DFT results

[PBEsol] otherwise H-covered Si(001)-2×1, band of the rock of SiH2 bonded to Cl and Ge (one mode per cell) at the reacting site after the step SiH2Cl2(g) → SiH2Cl* + Cl* (at neighbouring atoms of two dimers in one row (bare Ge and bare Ge)), 2.4 nm² cell (remark: the product may have lower forms): harmonic normal-mode frequency = 444 1/cm
[r²SCAN] monoclinic ordered Hf₀.₅Zr₀.₅O₂ (space group Pc), Hᵢ–Ta_Hf pair, polar orthorhombic phase, Hf and Zr in alternate (001) planes, charge -2, C1 symmetry, local vibrational mode: the 3rd highest of 3: mode frequency (harmonic) = 850 1/cm
[PBEsol] α-cristobalite SiO2(101) with 4.9 single silanols per nm², band of the bend of OH bonded to Si (mixed with the Si-O stretch of OH bonded to Si; the higher in wavenumber of 2 such; one mode per cell) at the reacting site after the step O-H* + SiH2I2 → O-SiH2I* + HI, 1.6 nm² cell (remark: such values missed their lab check in r2SCAN+rVV10; the product may have lower forms): harmonic normal-mode frequency = 890 1/cm
[r2SCAN+rVV10] hydroxylated m-HfO₂(-111) with 2.3 terminal and 2.3 bridging OH groups per nm², band of the Hf-O stretch of OH bonded to two Hf (mixed with the skeletal bend at Hf bonded to three Cl and three O; one mode per cell) at the reacting site after the step O-H* + HfCl4 → O-HfCl3* + HCl, cell area 1.3 nm² (remark: such values missed their lab check in r2SCAN+rVV10; the product may have lower forms; less sure, as it couples to atoms that were held): harmonic normal-mode frequency = 437 1/cm, harmonic wavenumber with deuterium substituted for hydrogen = 424 1/cm